Simulation summary

With ωB97X-D3(BJ), we obtain for the gas-phase insertion TaH3Cp2 + SiF2 → TaH2(SiHF2)Cp2 a net atomic charge of Ta in the product from Hirshfeld population analysis of 0.23 e and a net atomic charge of Si in the product from Hirshfeld population analysis of 0.28 e.